{"formula": "amorphous Ti72Al18N10", "case": "melt-quenched", "xc": "PBEsol", "remark": "one sample is partly crystalline; a learned potential made the glass", "shortest N–N nearest-neighbor distance [angstrom]": 2.58, "minimum N–Al pair distance r_min [angstrom]": 1.96, "minimum N–Ti pair distance r_min [angstrom]": 1.96, "shortest Al–Al nearest-neighbor distance [angstrom]": 2.47, "minimum Al–Ti pair distance r_min [angstrom]": 2.52, "shortest Ti–Ti nearest-neighbor distance [angstrom]": 2.34}